Simulation summary

compound, system, method, remark, result
free-standing (001) slab of monoclinic (P21/c) HfO2 with 6 cation layers, "2×1 cell, bare, doped with 1 Ce for Hf per 53 Å² cell, dopants in the second cation layer", r2SCAN+rVV10, not checked against measurements, "average change in bond vectors upon doping, cation layer 1 counted from the surface near the dopants 0.09 Å; average change in bond vectors upon doping, cation layer 2 counted from the surface near the dopants 0.12 Å; average change in bond vectors upon doping, cation layer 3 counted from the surface near the dopants 0.05 Å; average change in bond vectors upon doping, cation layer 4 counted from the surface near the dopants 0.02 Å; average change in bond vectors upon doping, cation layer 5 counted from the surface near the dopants 0.01 Å; average change in bond vectors upon doping, cation layer 6 counted from the surface near the dopants 0.01 Å"
free-standing (111) slab of polar orthorhombic (Pca21) HfO2 with 6 cation layers, "polar axis c, 1×2 cell, with 2 × (OH⁻ added on the positive face and H⁺ added on the negative face), doped with 2 Y for Hf and 1 O vacancy per 90 Å² cell, dopants in the outermost cation layer at the polarization's negative face", r2SCAN+rVV10, not checked against measurements, mean doping-induced bond-vector change in cation layer 1 from the positive polar face 0.00 Å; mean doping-induced bond-vector change in cation layer 2 from the positive polar face 0.00 Å; mean doping-induced bond-vector change in cation layer 3 from the positive polar face 0.00 Å; mean doping-induced bond-vector change in cation layer 4 from the positive polar face 0.02 Å; mean doping-induced bond-vector change in cation layer 5 from the positive polar face 0.10 Å; mean doping-induced bond-vector change in cation layer 6 from the positive polar face 0.42 Å